Formula; Symmetry; Functional; ΔH_f [eV atom⁻¹]
WC-type HfS; P-6m2; r2SCAN; -1.69